DFT results

Q: What does HSEsol give for an ultrathin sheet of GaAlO₃ (remark: doubtful)?
A: The electron affinity is 6.72 eV.